Calculated properties

1. LuNiCu4 [F-43m]: DFT-r2SCAN share of sunlight that a flat surface absorbs 35 %, plasmonic quality −ε1/ε2 at 633 nm 0.58, reflectance at 633 nm 67 %, transmittance of daylight through a film 10 nm thick 27 %, contrast of the reflectance between polarisations at 633 nm 0 points, ratio of the second-greatest to the greatest of the three principal plasma energies 1
2. CaGeS2 [P21/m]: DFT-r2SCAN net moment 0.00 μB per atom
3. SbCl3 (antimony trichloride) [R-3]: r2SCAN+D4 volume 34.7 Å³ per atom
4. LiMgCd2 [I4/mmm]: r2SCAN, from the optical spectrum plasma energy of the free electrons 7.63 eV